When an O vacancy with added H near the interface of amorphous Al2O3 on amorphous InGaZnO4 (1.6 Å into the amorphous InGaZnO4 from interface 2) is calculated with HSE06 hybrid DFT (remark: one site in one model; shallow levels aren't counted; the passivant doesn't stay bonded at the defect; includes a wider rearrangement of the stack; its depth differs with its charge), the stable charge across the gap of amorphous InGaZnO4 is 3 e.
When tin substituting for gallium near the interface of amorphous SiO<sub>2</sub> on amorphous InGaZnO<sub>4</sub>, model 2 (3.9 Å into the amorphous InGaZnO4 from interface 1) is calculated with r2SCAN meta-GGA (remark: one site in one model; shallow levels aren't counted), the stable charge across the gap of amorphous InGaZnO4 is 1 e.